Within WC, FeNi intermetallic in R-3m (remark: doubtful: it includes the strain energy of another functional's geometry) is found to have an energy relative to the CsCl type structure of -96.07 meV/atom.
NiAl in R-3m was studied in LDA (remark: doubtful: it includes the strain energy of another functional's geometry), where its energy relative to the CsCl type structure equals 268.7 meV/atom.